First-principles data

When GeB2S4 [Cccm, orthorhombic] is calculated with r²SCAN with spin–orbit coupling, the valence spin splitting is 0.00 meV, the valence spin splitting coefficient α is 0.00 eV Å, the conduction spin splitting is 0.00 meV and the conduction spin splitting coefficient α is 0.00 eV Å. We ran r²SCAN with spin–orbit coupling on C21H19N3O4 [P1, triclinic] and found that its valence spin splitting is 0.00 meV and its conduction spin splitting is 0.00 meV. When Ba2CaB2S6 [C2/m, monoclinic] is calculated with r²SCAN with spin–orbit coupling, the valence spin splitting is 0.00 meV, the valence spin splitting coefficient α is 0.00 eV Å, the conduction spin splitting is 0.00 meV and the conduction spin splitting coefficient α is 0.00 eV Å. We ran r²SCAN with spin–orbit coupling on Cs2VSeS2 [C2/m] and found that its valence spin splitting is 0.00 meV, its valence spin splitting coefficient α is 0.00 eV Å, its conduction spin splitting is 0.00 meV and its conduction spin splitting coefficient α is 0.00 eV Å. When CsPbGaF6 [P312] is calculated with r²SCAN with spin–orbit coupling, the valence spin splitting is 4 meV and the conduction spin splitting is 0.00 meV. When RaGaAlO4 [P321] is calculated with r²SCAN with spin–orbit coupling, the valence spin splitting is 39 meV and the conduction spin splitting is 0.00 meV. We ran r²SCAN with spin–orbit coupling on SrIn2As2 [P6_3/mmc, hexagonal] and found that its valence spin splitting is 0.00 meV, its valence spin splitting coefficient α is 0.00 eV Å, its conduction spin splitting is 0.00 meV and its conduction spin splitting coefficient α is 0.00 eV Å. When RbNaAsS3 [C2/m, monoclinic] is calculated with r²SCAN with spin–orbit coupling, the valence spin splitting is 0.00 meV, the valence spin splitting coefficient α is 0.00 eV Å, the conduction spin splitting is 0.00 meV and the conduction spin splitting coefficient α is 0.00 eV Å.